| crystal | space group | case | method | remark | RPA-calculated energy liberated on incorporation of O2 [eV per molecule] |
|---|---|---|---|---|---|
| lithium strontium carbide (Li2SrC3) | I4/mmm | reaction: uptake_O2 | the RPA on a reaction (on r2SCAN's orbitals) | - | 11.10 |
| V4Os intermetallic | I4/m | reaction: uptake_O2 | the RPA on a reaction (on r2SCAN's orbitals, with some energies from r2SCAN) | from its rivals | 7.96 |